r2SCAN meta-GGA gives MnCr3Co4Ge4 (C2/m) an enthalpy of formation of -0.1 eV/atom. GGA-PBEsol predicts that a (010)-oriented Sc2Ru3Al surface (Cmmm) (d_slab = 19.7 Å) has an electronic DOS in a window of about ±0.2 eV centered on the Fermi energy of 0.959 states/eV per atom. r2SCAN meta-GGA predicts that Zn_Al (site 1 of 5) in Sr2AuAl7 (P4mm) (1 out of 28) has an electronic DOS in a window of about ±0.4 eV centered on the Fermi energy of 0.287 states/eV per atom. HISS gives a (101)-oriented RhPd4Zn5 surface (P4/mmm) (d_slab = 5.9 Å) (remark: doubtful: it includes the strain energy of another functional's geometry) a surface formation energy of 1.8 J/m². HSE06 hybrid DFT gives K2PbSn2Se4 (C2/m) a length of lattice vector a of 17.83 Å, a lattice constant b of 4.205 Å, a length of lattice vector c of 8.634 Å, a density ρ of 4.884 g/cm3, a mean NN distance of 2.857 Å and a lattice angle β of the conventional cell of 118.2 deg. r2SCAN meta-GGA gives neutral V_Cu (site 1 of 3) in Sr2Cu4InGe3 (P-4m2) (supercell of 30 atoms) an electronic DOS in a window of about ±0.4 eV centered on the Fermi energy of 0.434 states/eV per atom. HSE06 hybrid DFT gives Sr4Te3 (R-3m) (remark: doubtful: it includes the strain energy of another functional's geometry) an enthalpy of formation of -1.6 eV/atom. r2SCAN+D3(BJ)-ATM gives F substituting for O in AuO (I41/a) (1 in 16) (remark: doubtful: it includes the strain energy of another functional's geometry) a substitutional energy of -0.1 eV.